Computed values

G0W0@ωB97X-D3(BJ)//ωB97X-D3(BJ) gives gaseous NbS2 (name: niobium disulfide) (remark: not checked against measurements) a binding energy of the occupied level numbered 1 from the HOMO, degenerate sets counted once of 8.1 eV, a binding energy of the occupied level numbered 2 from the HOMO, degenerate sets counted once of 8.8 eV, a binding energy of the occupied level numbered 3 from the HOMO, degenerate sets counted once of 9.9 eV, a binding energy of the occupied level numbered 4 from the HOMO, degenerate sets counted once of 10.1 eV, a binding energy of the occupied level numbered 5 from the HOMO, degenerate sets counted once of 10.3 eV and a binding energy of the occupied level numbered 6 from the HOMO, degenerate sets counted once of 10.8 eV.
G0W0@ωB97X-D3(BJ)//ωB97X-D3(BJ) gives gaseous CHCl3 (name: trichloromethane) a binding energy of the occupied level numbered 1 from the HOMO, degenerate sets counted once of 11.6 eV, a binding energy of the occupied level numbered 2 from the HOMO, degenerate sets counted once of 12.1 eV, a binding energy of the occupied level numbered 3 from the HOMO, degenerate sets counted once of 13.0 eV, a binding energy of the occupied level numbered 4 from the HOMO, degenerate sets counted once of 16.2 eV and a binding energy of the occupied level numbered 5 from the HOMO, degenerate sets counted once of 17.3 eV.